DFT results

[AM05] Al2Ga3PSb4 [R3m, #160]: density of electronic states g(E) within roughly 0.2 eV on either side of the Fermi level = 0.037 states/eV per atom
[LDA] VSn4S3Se7 [P3m1]: density of electronic states g(E) within roughly 0.4 eV on either side of the Fermi level = 0.309 states/eV per atom, near-EF spin polarization = 55.90 %, maximum local spin moment = 1.801 μB
[AM05] BaO4Sr3 [Amm2, #38] (remark: doubtful: the cell and its end members may not have kept one structure): BaO–SrO mixing energy (P42/mnm endmembers as reference) = 8.515 meV per atom
[SCAN+rVV10] AlInS2Se [Cmc21, #36], two-dimensional structure, 1-layer (remark: doubtful: it includes the strain energy of another functional's geometry): heat of formation = -0.93 eV per atom
[LDA (VWN)] Al2Cu4ScZn [P4/mmm, #123], Sn_Al (8-fold site), 1/8 substitution: density of electronic states g(E) within roughly 0.4 eV on either side of the Fermi level = 0.387 states/eV per atom
[r2SCAN+SOC] NbPt2 [Immm, #71], (100) surface plane, film 4.2 angstroms in thickness: calculated bandgap energy = 0.00 eV
[PBEsol] ZnSiAsP [I212121]: G_Hill = 49.29 GPa, E_Hill = 123.5 GPa, ZnSiP2–ZnSiAs2 mixing energy (I-42d endmembers as reference) = 8.183 meV per atom, VRH Poisson's ratio = 0.253, polycrystalline longitudinal elastic wave velocity vl = 6.003 km/s, isotropic aggregate VS = 3.451 km/s
[r2SCAN+rVV10] Al6Ni2Pt3Rh [I4mm, #107] (remark: doubtful: the cell and its end members may not have kept one structure): Rh2NiAl3–Pt2NiAl3 mixing energy (P4/mmm endmembers as reference) = -4.091 meV per atom
[HSE06] AuMgNNi2 [P4/mmm, #123]: elastic stiffness constant C33 = 280.4 GPa, elastic stiffness constant C44 = 44.62 GPa, VRH Poisson's ratio = 0.325
[N12] AlNb2Ru4Ti [R-3m, #166], Hg_Al, 1/4 substitution: energy of substitution = 2.42 eV
[MVS] Ca5Mg [P-6m2, #187], (11-20) surface plane, film 7.6 angstroms in thickness (remark: doubtful): density of electronic states g(E) within roughly 0.2 eV on either side of the Fermi level = 1.043 states/eV per atom
[PBEsol] Sc7Y3, (100)-oriented film, film thickness ~8 Å, {110}-oriented with respect to the parent cubic axes, Ti in place of the outermost Sc: magnetic moment = 0.25 μB per atom
[r²SCAN] GeInN2Ti4 [P-6m2, #187], (11-20) surface plane, film 6.0 angstroms in thickness: average nearest-neighbor distance = 2.185 angstrom, height difference between the highest and lowest nuclei in the film = 4.987 angstrom, min. internuclear distance = 1.918 angstrom
[SevenNet-0 (machine-learned potential)] As2FeNb6 [P-62m, #189] (remark: without LO-TO splitting): maximum zone-center phonon frequency (no LO-TO splitting) = 225 cm⁻¹
[HSE06] Ge11Si [Pm, #6], Al_Si, 1/4 substitution: calculated largest energy gap near the Fermi level = 0.659 eV, calculated HOMO-LUMO gap = 0.000 eV
[r2SCAN+D3(BJ)] 2H-CuO2Y, (11-20) surface plane, film 7.0 angstroms in thickness: E_vac − E_CBM = 1.72 eV
[PBEsol] MnCo [Pmma]: density of electronic states g(E) within roughly 0.4 eV on either side of the Fermi level = 1.129 states/eV per atom
[r2SCAN+D3(BJ)] InGaAl2O6 [C2/c]: calculated Eg (direct) = 2.546 eV
[PET-OMat-S (machine-learned potential)] CaPt4Ag [F-43m], neutral Ag-on-Pt antisite, 24-atom cell, from the pure elements: E_form = 0.63 eV
[vdW-DF] Al2CrMn [P4mm, #99], (110) surface plane, film 6.1 angstroms in thickness: density of electronic states g(E) within roughly 0.2 eV on either side of the Fermi level = 0.356 states/eV per atom
[vdW-DF-cx] LaSr2Te3, (11-20)-oriented film, film thickness ~9 Å, {110}-oriented with respect to the parent cubic axes, Ba in place of the outermost Sr: density of electronic states g(E) within roughly 0.2 eV on either side of the Fermi level = 0.323 states/eV per atom
[HSE06] CoPtZr4 [I422, #97] (remark: doubtful: it includes the strain energy of another functional's geometry): heat of formation = -0.42 eV per atom
[HISS] Bi3S6Sc [P21/m, #11]: calculated largest energy gap near the Fermi level = 1.831 eV, calculated HOMO-LUMO gap = 1.831 eV
[SOGGA] V3S4 (trivanadium tetrasulfide) [C2/m, #12], (010) surface plane, film 7.9 angstroms in thickness (remark: not the ground state; doubtful): work function φ = 4.79 eV